Simulation summary

Within HISS, a Ge dangling bond (backed by two O and one Ge) with added H near the interface of GeO2 on Ge(001) (model 2) (a-GeO2 side of interface 1, d = 1.2 Å) (remark: one site in one model; shallow levels aren't counted; a lower structure may be missing) is found to have a stable charge across the gap of Ge of 0.00 e.

the H-decorated Ge dangling-bond defect (two Ge-Ge back bonds, one Ge-O back bond) close to the Ge(001)-HfO2 interface (0.3 Å deep in Ge, interface 2, bottom Ge(001)/HfO2 interface) was studied in HSE (remark: one site in one model; shallow levels aren't counted; a lower structure may be missing), where its stable charge across the gap of Ge equals 0.00 e.

Within TASK, Al2O3/Ge(001) interface with a nearby oxygen vacancy (within the amorphous Al2O3 layer, 1.4 Å from its boundary with the upper (001) face of Ge (interface 1), 1 Al and 1 Ge in the site's first coordination shell) (remark: one site in one model; shallow levels aren't counted; includes a wider rearrangement of the stack) is found to have a stable charge across the gap of Ge of 0.00 e.